Formula  Symmetry  Functional  Bulk modulus [GPa]
CoPt  I41/amd  DFT (r2SCAN)  231
ScInO₃  R-3, rhombohedral  DFT (r2SCAN)  183
Cu2AlO2  P-3m1  DFT (r2SCAN)  167
CaNd2B15H2  I4/mmm  DFT (r2SCAN)  131